Computed values

| Compound | Symmetry | System | Theory | Remark | Result |
|---|---|---|---|---|---|
| Zr₂FePt₃ | R3̄m | - | PBE | - | calculated band-gap energy 0.00 eV |
| CaIn | Pm3̄m | - | PW91 | - | calculated band-gap energy 0.00 eV |
| TiGeSi₂O₈ | Imm2 | - | WC | doubtful: it includes the strain energy of another functional's geometry | E_f -2.51 eV per atom |
| Fe₂Co₃Ga | P4/mmm | +1.5% biaxial strain in the (100) plane | PBEsol | - | magnetization M 1.60 μ_B/atom |
| perovskite potassium trifluorozincate | - | -2.25% uniaxial strain along [001], other dimensions held | PBEsol | doubtful | hole conductivity effective mass (directional harmonic mean) 1.079 mₑ; applied uniaxial stress (σ > 0 for tension) -3.540 GPa |
| HfZrC₂ | R3̄m | - | LDA | - | DOS near EF (about ±0.2 eV) 0.151 states/eV per atom; average vF 5.863 10⁵ m/s |
| SnGeSi₄ | Imm2 | - | PBE | - | calculated band-gap energy 0.31 eV |
| BePbF₄ | Pnma | at 1 GPa | rev-vdW-DF2 | doubtful | hole conductivity effective mass (directional harmonic mean) 3.275 mₑ |
| RbHg₂BO₃F₂ | R32 | - | PBE | - | mean atomic volume 22.2 Å³/atom |
| BaCa₂S₃ | P3̄m1 | - | PET-OMat-S (machine-learned potential) | - | mean atomic volume 26.6 Å³/atom |
| Cu₂GaInO₄ | P3̄m1 | - | r2SCAN | - | mean atomic volume 12.3 Å³/atom |
| Li₂ScTa | Pmm2 | - | RPBE | - | DOS near EF (about ±0.2 eV) 0.765 states/eV per atom; average vF 3.185 10⁵ m/s |